DFT results

second transition state in the aqueous oxidation of the Ge-Si bond of Ge(SiH3)(OH)F-SiH3 (a cluster model of SiGe) by peracetic acid, 3 further explicit waters, etchant at 1 mol/L, multistep oxidation; at this point: Ge-O forms, Ge-Si breaks, O-O breaks and 2 H transfers by ωB97M-V/SMD//B3LYP-D4 => Wiberg index of the scissile Ge–Si bond to the leaving group 0.68, intrinsic atomic orbital partial charge on the central germanium atom 0.76 e, IAO charge on the leaving Si 0.69 e, Wiberg bond index of the forming Ge–O bond 0.10
the third transition state in the aqueous cleavage of the Ge-Si bond of GeH2F-SiH3 (a cluster model of SiGe) by HF2⁻, 3 further explicit waters, etchant at 1 mol/L, associative path; at this point: Ge-F forms and 2 H transfers by ωB97M-V/SMD//B3LYP-D4 => Wiberg index of the scissile Ge–Si bond to the leaving group 0.04, intrinsic atomic orbital partial charge on the central germanium atom 1.28 e, IAO charge on the leaving Si -0.29 e, Wiberg bond index of the forming Ge–F bond 0.11
first intermediate in the aqueous oxidation of the Ge-Si bond of Ge(SiH3)(OH)F-SiH3 (a cluster model of SiGe) by HO2⁻, 3 further explicit waters, etchant at 1 mol/L, multistep oxidation; at this point: with the bond whole by ωB97M-V/SMD//B3LYP-D4 => Wiberg index of the scissile Ge–Si bond to the leaving group 0.51, intrinsic atomic orbital partial charge on the central germanium atom 0.63 e, IAO charge on the leaving Si 0.78 e